First-principles data

PdIn (P213)
functional: r2SCAN
compression modulus: 124 GPa

Sr2PtO4 (Pbca)
functional: r2SCAN
formation energy per atom: -2.1 eV atom⁻¹

(001)-oriented NiIr₂ surface (Immm, no. 71), NSP calculation
functional: r2SCAN
vacuum work function: 4.9 eV

(110)-oriented Pr₃Ru₄Ge₁₃ surface (Pm-3n, no. 223)
functional: r2SCAN
E_surf: 1.1 J m⁻²